Calculated properties

Compound & System & Functional & Remark & Atoms-in-molecules (AIM) charge on W in the ground state [e] & Bader charge of W with the core hole (hole charge included) [e] & Spread of initial-state W 4f7/2 binding-energy shifts over like sites (maximum minus minimum) [eV] \\
\hline
pristine tungsten (110) substrate & surface W atom (bonded to 10 W, and to Ti and Br of the adsorbate; level with the adsorbate-free surface's top heavy atom; one of 4 alike) beside reacted TiBr4 (split into Br2Ti (on W) and 2 × Br (on W)), surface coverage 0.88 nm⁻² & r2SCAN on r2SCAN+rVV10 geometries & other products may be lower & -0.05 & -0.64 & 0.30 \\